Computed values

Within r²SCAN, Sm2Mn3Cu9P7 in P-6 is found to have a CIE L* of 76, an a* coordinate in CIELAB color space of -1, a CIELAB yellow-blue coordinate b* of 3 and a colour coordinate C* (CIELAB) of 3.
LaPd9Cu3 in C2/m, #12 was studied in r²SCAN, where its CIE L* equals 79, its a* coordinate in CIELAB color space equals 2, its CIELAB yellow-blue coordinate b* equals 1 and its colour coordinate C* (CIELAB) equals 2.
Within r²SCAN, CaZn11Si in C2/m is found to have a CIE L* of 89, an a* coordinate in CIELAB color space of -1, a CIELAB yellow-blue coordinate b* of 0.00 and a colour coordinate C* (CIELAB) of 1.
Within r²SCAN, Rh5Zn4In in P4/mmm, #123 is found to have a CIE L* of 77, an a* coordinate in CIELAB color space of -1, a CIELAB yellow-blue coordinate b* of -1 and a colour coordinate C* (CIELAB) of 2.
Within r²SCAN, Pd12Bi3Te in P4/mmm, #123 is found to have a CIE L* of 84, an a* coordinate in CIELAB color space of 0.00, a CIELAB yellow-blue coordinate b* of 2 and a colour coordinate C* (CIELAB) of 2.
Within r2SCAN+rVV10, ordered NiTe1.5Se0.5 in C2/m, #12 is found to have a CIE L* of 86, an a* coordinate in CIELAB color space of -4, a CIELAB yellow-blue coordinate b* of 9 and a colour coordinate C* (CIELAB) of 9.
Within r²SCAN, CaCu2BS4 in I-42m, #121 is found to have a CIE L* of 45, an a* coordinate in CIELAB color space of 3, a CIELAB yellow-blue coordinate b* of -8 and a colour coordinate C* (CIELAB) of 8.
Within r²SCAN, B2 AuCd in Pm-3m, #221 is found to have a CIE L* of 92, an a* coordinate in CIELAB color space of -3, a CIELAB yellow-blue coordinate b* of -2 and a colour coordinate C* (CIELAB) of 4.
Within r²SCAN, Y3Ir2PdIn2Sn in Amm2, #38 is found to have a CIE L* of 75, an a* coordinate in CIELAB color space of 0.00, a CIELAB yellow-blue coordinate b* of 0.00 and a colour coordinate C* (CIELAB) of 0.00.
Sc6Pt5Sn in P2/m was studied in r²SCAN, where its CIE L* equals 70, its a* coordinate in CIELAB color space equals 7, its CIELAB yellow-blue coordinate b* equals 16 and its colour coordinate C* (CIELAB) equals 17.
Within r²SCAN, Zr4ZnO2 in Cmcm, #63 is found to have a CIE L* of 77, an a* coordinate in CIELAB color space of 0.00, a CIELAB yellow-blue coordinate b* of 1 and a colour coordinate C* (CIELAB) of 1.
Within r²SCAN, TmOsB2 in Pnma, #62 is found to have a CIE L* of 74, an a* coordinate in CIELAB color space of 0.00, a CIELAB yellow-blue coordinate b* of 2 and a colour coordinate C* (CIELAB) of 2.